According to SevenNet-l3i5 (machine-learned potential), WC-type NbN (sheared by +4.5% between the [11-20] and [1-100] axes) (remark: without LO-TO splitting) has a highest Γ-point phonon frequency of 542 cm-1.